{"formula": "Ni₃Cs₂P₂I₂", "sg": "Fmm2, orthorhombic", "case": "(100) biaxial strain, ε = -0.5%", "xc": "DFT (PBEsol)", "strain-induced change in total energy [meV atom⁻¹]": 0.172, "mean biaxial stress (tension positive) [GPa]": -0.147}